* ScZrMnSi2 [C2/m, No. 12]: r2SCAN+SOC magnetocrystalline anisotropy K 0.071 MJ/m³, magnetocrystalline anisotropy energy 0.037 meV per magnetic atom